| Compound | Symmetry | Theory | Nearest neighbours (Ga–Ga) [Å] | Nearest neighbours (Au–Ga) [Å] | Nearest neighbours (Ca–Ga) [Å] |
|---|---|---|---|---|---|
| Ca3AuGa3 | C2/m | DFT-r2SCAN | 2.55 | 2.60 | 3.14 |